DFT results

substitutional Zn on the W site in amorphous W50Si20N30 (mean across local environments, one per site) was studied in DFT (r2SCAN) (remark: not checked against measurements; a learned potential made the glass; some hops differ from the host atom's; only 2 sites gave a value; sites were chosen for an easy hop of the host's atom), where its binding energy to a neighbouring W vacancy (positive if they attract) equals 0.27 eV and its activation energy of the vacancy hop relative to W's own (barrier difference less binding) equals -1.80 eV.

C on O's site next to Ti on Ga's site in beta-Ga2O3 (C2/m) (charge 0, spin 1/2, on the Ga site with 6 O at a mean 2.00 Å and the O site with 3 Ga at a mean 1.87 Å, about Cs symmetry, nucleus: O with 3 Ga at 1.87 to 2.08 Å and 1 Ti at 2.14 Å, 2.86 Å from the atom with the most spin, mean of 2 alike) was studied in hybrid DFT (HSE06) (remark: this charge is never the stable one), where its isotropic ¹⁷O hyperfine coupling a equals -3.94 MHz, its axial ¹⁷O hyperfine coupling b (A∥ = a + 2b) equals -1.84 MHz, its quadrupole coupling eQVzz/h of ¹⁷O equals -2.57 MHz, its field-gradient asymmetry η equals 0.54, its net spin on the atom (in its Voronoi cell) equals 0.010 electrons and its net p spin on the atom (in its PAW sphere) equals 0.006 electrons.

Within LAK on r2SCAN geometries, an O atom (bonded to 2 In and 2 Zn; 2.53 Å from the defect) at an O vacancy holding one H (charge +1; as H on metal; the missing O was bonded to 2 In and 2 Zn; nearest metals Zn at 2.0 Å, In at 2.1 Å, Zn at 2.1 Å, In at 2.5 Å and Zn at 2.9 Å) in amorphous indium zinc oxide with an atomic In:Zn ratio of 1:2 (remark: such values missed their lab check; a learned potential made the glass) is found to have a quadrupole coupling C_Q of ¹⁷O of -3.10 MHz.

Within hybrid DFT (HSE06), Hf-site Sn paired with Hf-site Lu (Sn_Hf–Lu_Hf) in monoclinic hafnium oxide (charge 0, spin 1/2, about C1 symmetry, nucleus: O with 3 Hf at 2.04 to 2.13 Å, 2.79 Å from the atom with the most spin) is found to have a net p spin on the atom (in its PAW sphere) of 0.018 electrons.